First-principles data

crystal	system	functional	remark	equilibrium defect charge state across the full band gap of Si0.25Ge0.75 [e]
Si_2Ge≡Ge• dangling bond with added Cl, near the SiO2/relaxed Si0.25Ge0.75(001) interface	1.4 Å into the Si0.25Ge0.75 from interface 1	r2SCAN	one site in one model; shallow levels aren't counted; a lower structure may be missing	0.00